Simulation summary

Calculations on AgIn₃Sb₂Te₂ (P-4m2, No. 115) (temperature: 300) with Boltzmann equation in r2SCAN+rVV10 yield a r2SCAN+vdW average phonon linewidth-to-frequency ratio at 300 K of 2.7 % and a fraction of the phonon thermal conductivity carried by interband tunneling at 300 K (r2SCAN BTE) of 3.25 %.

With Boltzmann equation in r2SCAN+rVV10, we obtain for Cs2HgGeSe4 (C2/c) (temperature: 300) a r2SCAN+vdW average phonon linewidth-to-frequency ratio at 300 K of 8.1 %.